DFT results

Q: What does r2SCAN give for neutral O in an interstitial position in SnGe4SiN8 (F-43m) (28-atom cell)?
A: The largest shift of a host atom is 0.473 Å.